Computed values

Formula, Space group, Method, Remark, Average electron effective mass [m_e]
Sb4SiSe4S4, Imm2, r²SCAN, doubtful, 0.28
TeSe2, C2, r²SCAN+D3(BJ)+SOC, -, 0.15
YSc2Al2N5, C2/m, r²SCAN, -, 0.41
MgZn4S4Te, R3m, PBEsol+D3(BJ), -, 0.16
ordered Mg0.5Zn0.25Cd0.25Te0.25Se0.75, Cm, WC, -, 0.12
LiScI4, C2/m, LDA, doubtful, 1.16
ordered Cu2ZnSi0.5Ge0.5S4, C2, HSE06, -, 0.29
ordered Sn1.5Si0.5S3, R3, rev-vdW-DF2, doubtful, 0.76
Ag4Bi3SbO4S4, I4mm, OFR2, -, 0.25
Ag2CdSiS4, I-42m, LDA, -, 0.16
Sn3S5Se, P31m, rVV10, -, 0.36
Cs2Tl3IBr4, Cm, PBEsol, -, 0.77